{"compound": "gaseous HgI2", "system": "from the P42/nmc polymorph, 8 formula units per primitive cell", "method": "rev-vdW-DF2", "magnitude of the molecular dipole [D]": 0.00, "lowest normal-mode frequency (harmonic) [cm^-1]": 49}
{"compound": "amorphous Hf0.5Zr0.5O2 on amorphous SiO2", "system": "O atom (bonded to 3 Zr at 2.06 to 2.13 Å; 3.1 Å from the defect's centre; 5.5 Å into the amorphous Hf0.5Zr0.5O2 from the interface) at interstitial H (charge -2; spin moment 1 μB; 4.5 Å into the amorphous Hf0.5Zr0.5O2 from the interface) in a stack", "method": "PBEsol ΔSCF on HSE06 geometries", "remark": "atoms' shifts narrowly missed their lab check; one small model of the interface; includes a wider rearrangement of the stack", "O 1s core-level shift in the initial-state approximation, with respect to the same atom in the absence of the defect [eV]": -0.10, "final-state contribution to the O 1s core-level shift relative to the same atom without the defect [eV]": 0.01}
{"compound": "rutile (titanium dioxide)", "system": "Ni_Ti defect, charge -1, spin 1/2, about C2h symmetry, nucleus: Ti with 6 O at 1.86 to 2.01 Å, 3.53 Å from the atom with the most spin, mean of 4 alike", "method": "r²SCAN on HSE06 geometries", "remark": "hardly checked against measurements for such a metal; in a test radical the isotropic part was over 25% off the all-electron value", "⁴⁷Ti isotropic hyperfine coupling constant [MHz]": 0.24, "dipolar hyperfine constant T for ⁴⁷Ti (A∥ = a_iso + 2T) [MHz]": 0.39}
{"compound": "Ti2AlN", "space_group": "P6_3/mmc, No. 194", "system": "MAX phase, shear on the (0001) plane in the [1-100] direction, all other stress components relaxed", "method": "RPBE", "remark": "not checked against measurements", "engineering shear strain γ_m corresponding to the stress maximum [%]": 12.7}